DFT results

Within DFT (r2SCAN), the (110) face of tetragonal ordered MgSe0.2S0.8 (space group I4/mmm, No. 139) is found to have a specific surface energy of 0.44 J m-2.